First-principles data

compound, space group, case, method, remark, result
SmPdSb (0001) surface, "P6_3/mmc, No. 194", "terminated by a half layer of Sm, with PdSb beneath", DFT-r2SCAN, -, γ_surf 1.18 J m⁻²
Sc6TeO12, "R-3, No. 148", "V_{O}^0 center, 18f position, fractional coordinates 0.03, 0.19, 0.88, oxygen-rich environment", DFT-r2SCAN, -, E_f 3.38 eV
CoNb4S8, P63/mmc, "(10-10) surface, ending in 2 Nb over 4 S", DFT-r2SCAN, -, isotropic surface stress f (tensile positive) 0.9 N/m
Zr2Pt2GaBi (001) surface, "I-42d, No. 122", "terminated by a half layer of Pt, with Zr2GaBi beneath, from the bulk band edges", DFT-r2SCAN, -, ionization potential 4.62 eV
gallium mononitride (GaN), -, Mn_{Ga}-P_{N} associate, DFT-HSE06, -, "binding energy of the complex ((Mn_{Ga}-P_{N})^+2 formed from Mn_{Ga}^+2 + P_{N}^0, positive if bound) 0.89 eV; binding energy of the complex ((Mn_{Ga}-P_{N})^+1 formed from Mn_{Ga}^+1 + P_{N}^0, positive if bound) 0.90 eV; binding energy of the complex ((Mn_{Ga}-P_{N})^0 formed from Mn_{Ga}^0 + P_{N}^0, positive if bound) 0.69 eV; binding energy of the complex ((Mn_{Ga}-P_{N})^-1 formed from Mn_{Ga}^-1 + P_{N}^0, positive if bound) -0.03 eV"
rutile tin(IV) oxide, -, N_{O}-Zn_{Sn} associate, DFT-HSE06, N_O–Zn_Sn(+5) may not be converged; N_O(+4) may not be converged; the host may rearrange around N_O(+4), "binding energy of the complex ((N_{O}-Zn_{Sn})^+5 formed from N_{O}^+4 + Zn_{Sn}^+1, positive if bound) 4.93 eV"
hafnium(IV) silicate (HfSiO4), "I4_1/amd, No. 141", F_{O}-P_{Si} associate, DFT-HSE06, some electrons of F_O–P_Si(-6) may be the host's own; F_O–P_Si(-6) may not be converged; the host may rearrange around F_O–P_Si(-6); shallow levels aren't counted, lowest charge at which the defect is stable -6 e
Ti3CO2 (001) surface, "Fddd, No. 70", "terminated by a half layer of Ti2O2, with Ti2CO beneath", DFT-r2SCAN, -, isotropic surface stress f (tensile positive) 1.1 N/m
farringtonite tribasic magnesium phosphate (010) surface, "P2_1/c, No. 14", "terminated by a half layer of Mg, with O beneath", DFT-r2SCAN, -, calculated surface electronic gap 4.20 eV
alpha-La2W2O9, -, "Nb_{W} center, on the 2i (0.34, 0.35, 0.8) site", DD-RSH-CAM, -, E(+1/0) - E_VBM 1.52 eV; E_CBM - E(+1/0) 4.08 eV; E(0/−1) - E_VBM 1.80 eV; E_CBM - E(0/−1) 3.79 eV
BaPdS2, "Cmcm, No. 63", V_{S} center, DFT-HSE06, further charges may be stable, E(+1/0) - E_VBM 0.60 eV; E_CBM - E(+1/0) 0.60 eV
zinc tetraphosphide (ZnP4), "P4_12_12, No. 92", "N_{P} center, 8b (0.01, 0.9, 0.13)", r²SCAN with HSE06 band edges, further charges may be stable, E(0/−2) - E_VBM 1.55 eV; E_CBM - E(0/−2) 0.01 eV